At the r2SCAN+rVV10 level, triclinic K2CoCr4O14·2H2O in P-1 shows a volume of 12.9 A^3/atom.